DFT results

PBE predicts that LaY7O8H8 [P4mm] has an enthalpy of mixing ΔH_mix from the P4/nmm end members LaOH and YOH of 10.16 meV per atom.